Computed values

the decomposition of surface-bound CH₂CH₂OH to surface-bound CH₂CHOH and hydrogen adatom on Ru(0001) was studied in r2SCAN+rVV10//rev-vdW-DF2 (remark: the same calculation in rev-vdW-DF2 missed its lab check), where its intrinsic activation energy of the surface step, from the adsorbed reactant equals 0.43 eV. the reaction CH3CH2CH2CH2* → CH3CH2CH2CH* + H* on Mo(110) was studied in rev-vdW-DF2 (remark: this method missed its lab check), where its intrinsic activation energy of the surface step, from the adsorbed reactant equals 0.61 eV.